{"formula": "the gas-phase dissociative ionization e⁻ + SiEt(NMe2)3 → SiEt(NMe2)2 + NMe2⁺ + 2 e⁻", "xc": "ωB97M-V//ωB97X-D3(BJ)", "remark": "not checked against measurements; a ground state's spin is unsure; the ion is taken intact, though it has a lower isomer", "thermodynamic threshold energy at 0 K [eV]": 13.06}
{"formula": "scandium at the [1-10] tilt Σ11 (113) symmetric coincidence-site-lattice grain boundary in FCC Ir", "case": "most energetically favourable site, 1 impurity atom per 0.86 nm²", "xc": "DFT-r2SCAN", "shortest Sc-Ir distance from the solute [Å]": 2.75, "Bader charge of solute Sc [e]": 1.63, "Voronoi atomic volume of segregated Sc [Å3]": 15.5}
{"formula": "non-crystalline In–Ga–Zn oxide with [In]:[Ga]:[Zn] = 1:2:1", "case": "O atom (neighbours Ga at 1.88 Å (which has 4 O), Ga at 1.94 Å (4 O), In at 2.19 Å (5 O), In at 2.43 Å (5 O); 2.96 Å from the defect) at an O vacancy holding one H (charge 0; as H on metal; the missing O was bonded to 3 In and 1 Ga; nearest metals Ga at 2.2 Å, In at 2.4 Å, In at 2.5 Å, In at 2.6 Å and Zn at 3.1 Å)", "xc": "LAK on r2SCAN geometries", "remark": "not checked against measurements; a learned potential made the glass; it may ionize in a larger cell; this form is never the stable one in HSE06", "isotropic component of the ¹⁷O hyperfine tensor [MHz]": -113, "smallest-magnitude principal value of the ¹⁷O hyperfine tensor [MHz]": -102, "intermediate-magnitude ¹⁷O A-tensor principal component [MHz]": -103, "¹⁷O hyperfine tensor eigenvalue of greatest magnitude [MHz]": -135}
{"formula": "AlSb", "sg": "F-43m", "case": "Mn on Al's site", "xc": "DD-RSH-CAM", "nearest-neighbour distance dNN of Mn (neighbour: Sb), charge 0 [Å]": 2.73, "magnitude of the Mn displacement from its lattice site for defect charge 0 [Å]": 0.05, "nearest-neighbour distance dNN of Mn (neighbour: Sb), charge -1 [Å]": 2.73, "magnitude of the Mn displacement from its lattice site for defect charge -1 [Å]": 0.05}